PBE gives the (100) facet of tetragonal Pd$_4$S (P$\bar{4}$2$_1$c, no. 114) (5.1 Å thick film) a work function φ of 5.06 eV.

PBEsol gives the (010) facet of orthorhombic Ta$_2$VW$_3$ (Cmmm, no. 65) (4.5 Å thick film) a work function φ of 4.77 eV.